compound & symmetry & theory & net magnetic moment μ [μ_B/atom] \\
\hline
Ba$_2$SrMoO$_6$ & C2/m & DFT-r2SCAN & 0.00 \\